Simulation summary

Task: estimate the DFT (r2SCAN) result for ThPd (Pnma).
Answer: per-atom electron population of the occupied Th(6d) states 2.8, occupied Th 6d band center relative to the Fermi level -2.24 eV, per-atom electron population of the occupied Th(5f) states 0.5, occupied Th 5f band center relative to the Fermi level -2.12 eV, per-atom electron population of the occupied Pd(4d) states 9.1 and occupied Pd 4d band center relative to the Fermi level -3.86 eV